BaMg5Ge3 (Cmcm)
functional: DFT-r2SCAN
atomic volume: 23.6 A^3/atom

BaN2Zr (No. 129)
functional: DFT-r2SCAN
atomic volume: 18.3 A^3/atom